Simulation summary

saddle point for the gas-phase IrCl(CO)3 + SiH2Cl2 → IrH(CO)3 + SiHCl3 ligand-exchange reaction, step 2 of 2 on the singlet surface by ωB97X-D3(BJ) -> Ir-Cl bond length (bond that breaks during the reaction) 2.46 Å, MBO of the Ir–Cl bond that breaks in the reaction 0.38, Si-H bond length (bond that breaks during the reaction) 2.80 Å, MBO of the Si–H bond that breaks in the reaction 0.04, Ir–H distance (bond formed in the reaction) 1.62 Å, Mayer bond order of the Ir–H bond formed in the reaction 0.78
saddle point for the gas-phase IrCl(CO)3 + Si2H6 → IrH(CO)3 + SiH3SiH2Cl ligand-exchange reaction, step 2 of 2 on the singlet surface by ωB97X-D3(BJ) -> Ir-Cl bond length (bond that breaks during the reaction) 2.47 Å, MBO of the Ir–Cl bond that breaks in the reaction 0.37, Si-H bond length (bond that breaks during the reaction) 3.01 Å, MBO of the Si–H bond that breaks in the reaction 0.00, Ir–H distance (bond formed in the reaction) 1.62 Å, Mayer bond order of the Ir–H bond formed in the reaction 0.79
product complex (PC) for the silylation IrCl3(g) + SiHCl3(g) → Ir(SiCl3)Cl2(g) + HCl(g), total spin 1 by ωB97X-D3(BJ) -> Ir-Cl bond length (bond that breaks during the reaction) 2.64 Å, MBO of the Ir–Cl bond that breaks in the reaction 0.31, H-Si bond length (bond that breaks during the reaction) 3.05 Å, MBO of the H–Si bond that breaks in the reaction 0.00, Ir–Si distance (bond formed in the reaction) 2.25 Å, Mayer bond order of the Ir–Si bond formed in the reaction 1.12